Q: What does GGA-PBEsol give for KSr2RuO5 (Immm) (remark: not the ground state)?
A: The average volume per atom is 14.8 Å3/atom.